DFT results

1. CuAl2-type Ta2Ni in I4/mcm, (211) surface, no spin: DFT (r2SCAN) E_surf 2.78 J/m2
2. Hf3Mo in Fm-3m, (311) face: r2SCAN+rVV10 E_surf 1.85 J/m2
3. CaSb2 in P21/m, (001) surface: DFT (PBE) E_surf 0.39 J/m2
4. La3CuGaS7 in P6_3, (10-11) face: DFT (r2SCAN) E_surf 0.59 J/m2